AgMnCr4S8 in F-43m | r2SCAN meta-GGA | m(Ag): -0.09 Bohr magnetons | m(Mn): 4.07 Bohr magnetons | m(Cr): 2.79 Bohr magnetons
K2HoWO8P in Ibca | r2SCAN meta-GGA | effective electron mass in the a direction: 2.1 m₀ | electron m* (∥ b): 6.1 m₀ | electron effective mass m_e* along the c direction: 26 m₀
Be2CsSbCl8 in R-3 | r2SCAN+rVV10 | electron density-of-states effective mass: 7.8 m₀ | effective density of states for electrons at T = 300 K: 5.5e+20 cm^-3 | gap to the next-higher conduction band: 0.00 eV | m_h*: 3.1 m₀ | m*_DOS,h: 8.1 m₀ | valence-band effective DOS at 300 K: 5.8e+20 cm^-3
MnUSe3 in Cmcm | r2SCAN meta-GGA | NN Mn–Se separation: 2.58 angstrom | NN U–Se separation: 2.86 angstrom
UO2(H2AsO4)2·H2O in C2/c | r2SCAN+rVV10 | NN H–O separation: 0.97 angstrom | NN As–O separation: 1.68 angstrom | NN U–O separation: 1.78 angstrom
SrY2PtO5 in P4/mbm | r2SCAN meta-GGA | ΔE_hull: 52 meV per atom | cohesive energy: 6.26 eV/atom | density: 7.34 g/cm3 | E_form (SOC): -2.931 eV/atom
RuFe4Sc in F-43m | r2SCAN meta-GGA | magnetization M: 1.87 Bohr magnetons per atom
Zn2TeO3F2 in Pnma | r2SCAN meta-GGA | atomic volume: 12.4 Å³ per atom
PtNb2Se4S2 in C2/m | r2SCAN+rVV10 | CIELAB lightness L*: 67 | CIE a*: 0.00 | CIELAB b*: -1 | C*: 1
Ir6VNb in P-6m2 | r2SCAN meta-GGA | N_4d(E_F) of Nb in states/(eV·Nb atom): 0.13 | N_3d(E_F) of V in states/(eV·V atom): 0.33 | N_5d(E_F) of Ir in states/(eV·Ir atom): 0.35
RuFe2Ta in F-43m | r2SCAN meta-GGA | σ_abs/V for a small spherical nanoparticle in water at λ = 400–700 nm: 11 μm²/μm³ | σ_abs/V for a small spherical nanoparticle in water at λ = 700–1350 nm: 3.6 μm²/μm³
SbCl3 (antimony trichloride) in Pnma | r2SCAN+rVV10 | ΔE_f: -1.10 eV/atom; vs experiment: formation enthalpy -91.4 kcal/mol (298 K)
Cr2CaBa2O6 in I4/mmm | r2SCAN+U | atomic volume: 14.1 Å³ per atom
CuRh4Nb3 in Pmma | r2SCAN meta-GGA | σ_abs/V for a small spherical nanoparticle in water at λ = 400–700 nm: 9.7 μm²/μm³ | σ_abs/V for a small spherical nanoparticle in water at λ = 700–1350 nm: 3.3 μm²/μm³
Li4K2AsP in Pmm2 | r2SCAN meta-GGA | shortest Li–Li bond length: 2.52 angstrom | NN Li–P separation: 2.52 angstrom | NN Li–As separation: 2.59 angstrom | NN K–Li separation: 3.33 angstrom
ZrCuRbTe3 in P21/m | r2SCAN+rVV10 | V_zz at the Rb nucleus: -2.63 ×10²¹ V/m² | asymmetry parameter of the electric field gradient at Rb: 0.47 | abs(C_Q) for Rb: 8.49 MHz | highest NQR transition frequency for Rb: 4.39 MHz | V_zz at the Cu nucleus: 1.90 ×10²¹ V/m² | asymmetry parameter of the electric field gradient at Cu: 0.03
Zn2Ni3 in Fdd2 | r2SCAN meta-GGA | ⟨q_Bader⟩(Ni): -0.17 e | ⟨q_Bader⟩(Zn): 0.25 e
CuSnN2H12O6 in P-1 | r2SCAN+U+rVV10 | Neel temperature: 4.3 K | magnetic transition temperature from mean-field theory (MFT): 6.6 K | Weiss temperature θ_W: -5.5 K | magnon energy bandwidth: 3.7 meV | max. magnon speed: 2.9 km/s | velocity of the slowest spin waves: 0.89 km/s
SnAlLa2 in P21/m | r2SCAN meta-GGA | density of electronic states at ε_F: 0.44 per eV per atom
V2PaRb3Te6 in C2/m | r2SCAN+rVV10 | absolute value of the spin moment μ_S at the Pa site (SOC included): 0.38 Bohr magnetons | absolute value of the spin moment μ_S at the V site (SOC included): 2.58 Bohr magnetons | net μ_spin (SOC): 5.97 μB per formula unit
C7H7NO6Zn in C2/c | r2SCAN+rVV10 shifted to the HSE06 gap | E_onset (direct absorption, α = 1/μm): 5.08 eV | theoretical absorption onset relative to the band gap: 0.29 eV | E_onset (direct absorption, α = 10/μm): 5.63 eV | direct optical absorption coefficient α at λ = 589 nm: 0.00 per μm | limiting efficiency of a 0.5-micrometre-thick solar cell based on the direct absorption spectrum: 0.0 %
TiSc3Mg2S8 in R-3m | r2SCAN meta-GGA | NN Mg–S separation: 2.42 angstrom | NN Ti–S separation: 2.52 angstrom | NN Sc–S separation: 2.57 angstrom
HfBi2CaO6 in R3 | r2SCAN meta-GGA | elastic stiffness C15: -13.1 GPa
SrB2Br8 in C2/c | r2SCAN+rVV10 | abs(C_Q) for B: 0.638 MHz | highest NQR transition frequency for B: 0.339 MHz